First-principles data

formula, system, theory, remark, reaction energy (from the separated reactants to the adsorbed products) [eV]
bare Ru(0001), "reaction AlMe3 → C3H8Al* + H* (by C-H scission; AlMe3 = trimethylaluminium) at a full inhibitor layer of aniline (bound by aniline → C6H6N* + ½ H2; 1.9 per nm²), 1.57 nm² cell", optB88-vdW//r2SCAN+rVV10, not checked against measurements; other bonds change too, -1.45